Q: What does PBEsol on r2SCAN+rVV10 geometries give for Si_Hf–V_O complex at the 180° (100) domain wall in orthorhombic Pca2_1 Hf0.5Zr0.5O2 (tetragonal mode reversed, polar layers unshifted, cations ordered in alternating (001) planes, net defect charge 0, positions (0, 0, 0) and (0.25, -0.25, 0.25) in the non-polar parent unit cell, O site with CN = 3, 51 Å² of wall per defect pair) (remark: not checked against measurements; the defect partly reverses its neighbours)?
A: The defect energy offset between the two domains, magnitude is 0.025 eV.

Q: What does LDA on r2SCAN+rVV10 geometries give for Si_Hf at the 180° domain wall on (010) in polar orthorhombic HfO2 (space group Pca2_1) (tetragonal-preserving, in-register wall, +1% biaxial strain normal to the polar direction, q=0, defect at (0, 0, 0) in non-polar parent coordinates, wall area per defect 53 Å²) (remark: not checked against measurements)?
A: The defect energy offset between the two domains, magnitude is 0.001 eV.

Task: estimate the LDA on r2SCAN+rVV10 geometries result for Mg in place of Hf at the 180° domain wall on (100) in polar orthorhombic (Pca21) Hf0.5Zr0.5O2 (with the tetragonal pattern reversed and the polar layers in register, cations ordered in planes that alternate along c, charge -2, defect at (0, 0, 0) of the non-polar parent's cell, one defect per 51 Å² of wall) (remark: not checked against measurements; uncorrected for its images' field, which can attract the wall).
Answer: defect energy offset between the two domains, magnitude 0.005 eV